Computed values

HSE06 on r²SCAN geometries predicts that an O atom (bonded to 1 In and 3 Zn; 3.32 Å from the defect) at interstitial H (charge -1; as a hydroxyl; nearest metals Zn at 2.3 Å, Zn at 2.5 Å, Ga at 2.6 Å, Zn at 2.6 Å and Ga at 2.7 Å) in amorphous InGaZnO4 (remark: such values missed their lab check; a learned potential made the glass; metals trap two of the electrons, and in HSE06 such forms are almost never as stable as charge +1; the sign means little, as η is near 1) has an electric quadrupole coupling constant C_Q of the O-17 nucleus of -2.48 MHz.